Y3PSbAs [C2/m] | DFT-LDA (remark: doubtful: it includes the strain energy of another functional's geometry) | energy relative to the composition-weighted average of Y$_3$PSb$_2$ and Y$_3$PAs$_2$ in their P$\bar{3}$m1 forms: 23.53 meV atom⁻¹